Simulation summary

Q: What does HSE give for the N-vacancy pair (N<sub>O</sub>–V<sub>Zn</sub>) in IGZO (InGaZnO<sub>4</sub>) (space group P2/m) (cations ordered, before electron capture at the O site with 3 In + 1 Zn (2.12 Å mean bond length), after it at the O site with 2 Ga + 2 Zn (1.99 Å mean bond length), net moment 0 μB at charge +3 and 1 μB at charge +2) (remark: it has rearranged away from the named sites; the same atoms are lower as another defect; such energies were too low in their lab check)?
A: The optical ionization energy (vertical) for electron detrapping from charge +2 is 2.82 eV and the vertical PL energy, valence band hole captured by the defect at q = +2 is 0.20 eV.

Q: What does HSE give for the Li-Mg pair (Li<sub>Ga</sub>–Mg<sub>Ga</sub>) in gallium nitride (GaN) (net magnetization 1 μB (q = 0), 2 μB (q = -1), metastable geometry for q = -1) (remark: such energies were too low in their lab check)?
A: The optical ionization energy (vertical) for electron detrapping from charge -1 is 1.51 eV and the vertical PL energy, valence band hole captured by the defect at q = -1 is 1.71 eV.

Q: What does r²SCAN give for As replacing Al (As<sub>Al</sub>) in aluminum nitride (AlN) (spin state with total moment 0 μB for defect charge 0 and 1 μB for defect charge -1) (remark: one charge is never the lowest (negative U); such energies were too low in their lab check)?
A: The optical ionization energy (vertical) for electron detrapping from charge -1 is 2.42 eV and the vertical PL energy, valence band hole captured by the defect at q = -1 is 2.49 eV.

Task: estimate the HISS result for Au on Ti's site in tetragonal SrTiO3 (space group I4/mcm) (net spin 1 μB at charge -2 and 0 μB at charge -3) (remark: one charge is never the lowest (negative U); depends on the cell's size; may include a distortion of the host itself; such values missed their lab check).
Answer: optical ionization energy (vertical) for electron detrapping from charge -3 2.95 eV and vertical PL energy, valence band hole captured by the defect at q = -3 1.11 eV

Q: What does r²SCAN give for Ni on Ge's site in rutile GeO2 (space group P42/mnm) (net spin 1 μB at charge -1 and 2 μB at charge -2) (remark: such energies were too low in their lab check)?
A: The optical ionization energy (vertical) for electron detrapping from charge -2 is 1.64 eV and the vertical PL energy, valence band hole captured by the defect at q = -2 is 0.87 eV.

Q: What does DD-r2SCAN give for the B-N pair (B<sub>Ge</sub>–N<sub>Ge</sub>) in germanium (Ge) (spin state with total moment 2 μB for defect charge -2 and 1 μB for defect charge -3) (remark: one charge is never the lowest (negative U); the spin is unsure; it has rearranged away from the named sites; the pair isn't bound at some charges; such values missed their lab check)?
A: The optical ionization energy (vertical) for electron detrapping from charge -3 is 0.25 eV and the vertical PL energy, valence band hole captured by the defect at q = -3 is 0.45 eV.

Q: What does DD-r2SCAN give for Fe replacing Y (Fe<sub>Y</sub>) in C-type yttrium oxide (Y site, CN = 6 (O), d<sub>avg</sub> = 2.28 Å, M = 3 μB (q = +2), 4 μB (q = +1)) (remark: the host also self-traps holes; such values missed their lab check)?
A: The vertical valence-band-to-defect transition energy, initial charge +2 is 2.19 eV.

Q: What does DD-r2SCAN give for Zr replacing Sc (Zr<sub>Sc</sub>) in bixbyite scandium oxide (Sc site, CN = 6 (O), d<sub>avg</sub> = 2.12 Å, M = 1 μB (q = 0), 0 μB (q = -1)) (remark: one charge is never the lowest (negative U); such values missed their lab check)?
A: The optical ionization energy (vertical) for electron detrapping from charge -1 is 1.97 eV and the vertical PL energy, valence band hole captured by the defect at q = -1 is 4.74 eV.